Simulation summary

Formula  Symmetry  Functional  Formation energy [eV/atom]
Rh2ZnB2  I4/mmm  revTPSS  -0.34